DFT results

the reaction CHCHO* + O* → CCHO* + OH* on the Mo(321) surface was studied in rev-vdW-DF2 (remark: not checked against measurements), where its reaction energy (each species adsorbed separately) equals 0.10 eV.
Within RPBE//rev-vdW-DF2, the reaction Ru(EtCp)* → Ru* + (EtCp)* on Ru(10-15) (remark: this method puts whole depositions too far uphill) is found to have a reaction energy (each species adsorbed separately) of 0.38 eV.